Calculated properties

the gas-phase protolysis Ga(CH3)3 + PH3 → Ga(CH3)2(PH2) + CH4
functional: ωB97X-D3(BJ)
distance between the Ga and C atoms of the reacting bond in the first reactant: 1.97 angstrom
Ga-C Mayer BO (reacting bond, reactant 1): 1.03
Hirshfeld charge q_Ga in reactant 1: 0.52 e
length of the hydrogen–phosphorus bond that reacts in the second reactant: 1.42 angstrom
Mayer bond order of the reacting H-P bond in the second reactant: 0.98

the gas-phase ligand exchange RhCl3 + Ga(CH3)3 → Rh(CH3)Cl2 + Ga(CH3)2Cl
functional: ωB97X-D3(BJ)
length of the gallium–carbon bond that reacts in the second reactant: 1.97 angstrom
Mayer bond order of the reacting Ga-C bond in the second reactant: 1.03
Hirshfeld charge of the gallium atom in the second reactant: 0.52 e

ligand-exchange pathway from Ga(C2H5)(CH3)2 + Zn(C2H5)2 to Ga(C2H5)2(CH3) + Zn(C2H5)(CH3) in the gas phase
functional: ωB97X-D3(BJ)
length of the newly formed Ga–C bond in the first product: 1.98 angstrom
Mayer bond index for the Ga-C bond formed in the first product: 1.00
Hirshfeld atomic charge of gallium in product 1: 0.51 e
r(Zn–C) for the bond formed in the second product: 1.94 angstrom
Mayer bond order of the second product's new zinc–carbon bond: 1.01
Hirshfeld charge at the Zn center of the second product: 0.48 e